First-principles data

Calculations on non-crystalline S53Sb47 with r2SCAN+rVV10 (remark: a learned potential made the glass) yield a ρ of 4.327 g/cc, a Young's modulus E of 20.530 GPa, a mean number of nearest neighbours of 2.547, a mean bond length of 2.548 angstrom and a ΔEf of -0.156 eV/atom.
Calculations on non-crystalline Ta2O5-GeO2-ZrO2 (molar ratio 40.8:42.3:16.9) with r2SCAN+rVV10 (remark: a learned potential made the glass) yield a ρ of 6.153 g/cc, a Young's modulus E of 72.571 GPa, a mean cation coordination number of 5.200, a mean bond length of 1.918 angstrom and a ΔEf of -2.709 eV/atom.
Calculations on a-Cu50Hf50 with r2SCAN (remark: a learned potential made the glass) yield a ρ of 12.0 g/cc.
With r2SCAN, we obtain for a-Co63Fe19B18 (remark: a learned potential made the glass) a ρ of 8.17 g/cc.